DFT results

Task: estimate the rev-vdW-DF2 result for AlCl3I adsorbed on Al-terminated θ-CuAl2(001) (remark: some starts fell apart, so it may be short-lived).
Answer: nearest-neighbor distance from adsorbate Al to surface Al 2.63 angstrom, closest Cl(ads)–Al(surf) contact 2.28 angstrom, closest I(ads)–Al(surf) contact 2.82 angstrom, maximum Al-Cl bond length within the adsorbate 2.52 angstrom and Al-I bond length of the adsorbed species 2.72 angstrom